According to r2SCAN+rVV10, SrMgSCl₂ in P2/m has a mean electron mass of 0.40 electron masses.
According to mTASK, MnNiSe₂O₈ in P3̄m1 (remark: not the ground state; doubtful) has a mean electron mass of 3.73 electron masses.
According to r2SCAN+D3(BJ), ordered In₀.₆₂₅Ga₀.₃₇₅Se in P3m1 has a mean electron mass of 0.13 electron masses.
At the PBEsol level, M-GdNbO₄ (-1% strain applied along the [010] axis) (remark: doubtful) shows a mean electron mass of 2.85 electron masses.
According to GLLB-SC, chalcopyrite CuAlTe₂ has a mean electron mass of 0.13 electron masses.
According to HSE06, HfO2 in Pca21 (-1.5% uniaxial strain along [001]) has a mean electron mass of 1.67 electron masses.
According to rev-vdW-DF2, MoSeTe in Cm (-0.5% isotropic strain within the (100) plane) (remark: doubtful) has a mean electron mass of 0.53 electron masses.
At the r²SCAN level, SbGaF₆ in R3̄ (remark: doubtful) shows a mean electron mass of 0.70 electron masses.
According to r²SCAN, InGa₃Al₄As₈ in C2 (at p = 3 GPa) has a mean electron mass of 0.18 electron masses.
According to r²SCAN, Cu₂CdGeSeS₃ in P1 (P1 ordering, 50% unlike pairs) has a mean electron mass of 0.11 electron masses.
At the r2SCAN+D4 level, C₆H₁₃ClN₂ in Cmc2₁ (at p = 3 GPa) shows a mean electron mass of 1.05 electron masses.
According to r²SCAN, CsK3Cl8F4 in I4/mmm has a mean electron mass of 0.57 electron masses.